First-principles data

* interstitial H near the interface of amorphous Al2O3 on SnO(001), 0.0 Å into the SnO from interface 1, bonded to 1 O at charge +1, bonded to 1 Sn at charge -1: HISS (remark: one site in one model; a metastable level in HSE06; includes a wider rearrangement of the stack; the H stays a proton, with its electrons on the stack's own atoms; the same calculation in HSE06 missed its lab check) E(0/-1) − E<sub>V</sub>, with E<sub>V</sub> of SnO 0.02 eV